* 2H-MoTe2 in P63/mmc, -2% biaxial strain in the (0001) plane: r2SCAN+rVV10 (0001) out-of-plane strain 1.076 %
* γ′-gallium selenide in R-3m, -3% biaxial strain parallel to (0001): HSE06+D3 (0001) out-of-plane strain 1.417 %
* ZrPtS3Te in P3m1, +0.5% biaxial strain parallel to (0001): r2SCAN+D3(BJ) (0001) out-of-plane strain -0.482 %
* V6Mo in R-3, -3% biaxial strain parallel to (0001): r2SCAN (0001) out-of-plane strain 5.048 %
* ThTlInF6 in P-6, -1.5% biaxial strain in the (0001) plane: r2SCAN (0001) out-of-plane strain 0.866 %
* Ga4C3 in R-3m, -1.6% biaxial strain parallel to (0001): HSE06 (0001) out-of-plane strain 0.740 %
* NaGdSe2 in R-3m, -0.8% biaxial strain in the (0001) plane: PBEsol (0001) out-of-plane strain 0.662 %
* SrNiTeO6 in P312, +2.4% biaxial strain parallel to (0001): r2SCAN (0001) out-of-plane strain -2.194 %
* In2Ga2S3Se in R3m, +1% biaxial strain parallel to (0001): r2SCAN+D3(BJ) (0001) out-of-plane strain -0.652 %
* wurtzite magnesium telluride, -0.75% biaxial strain parallel to (0001): r2SCAN (0001) out-of-plane strain 0.586 %
* MgZn2O3 in P3m1, +2% biaxial strain in the (0001) plane: r2SCAN (0001) out-of-plane strain -1.479 %
* YScInN3 in P3m1, -2% biaxial strain parallel to (0001): r2SCAN (0001) out-of-plane strain 1.055 %
* VFeF6 in R-3, -1% biaxial strain parallel to (0001): PBEsol (0001) out-of-plane strain 0.259 %
* Pt6SnPb5 in R32, -2.25% biaxial strain parallel to (0001): r2SCAN (0001) out-of-plane strain 1.607 %
* Ba2SrAs2 in P-3m1, -1.5% biaxial strain in the (0001) plane: HSE06 (0001) out-of-plane strain 2.221 %
* AlSb in P63/mmc, +2% biaxial strain in the (0001) plane: PBEsol (0001) out-of-plane strain -2.497 %